DFT results

Q: What does r²SCAN+rVV10 give for Zr2Co2Zn (P4/mbm)?
A: The incompressibility is 128 GPa.

Task: estimate the r²SCAN+rVV10 result for ordered Cd<sub>0.5</sub>Zn<sub>0.5</sub>Se<sub>0.5</sub>S<sub>0.5</sub> (R3m).
Answer: incompressibility 63 GPa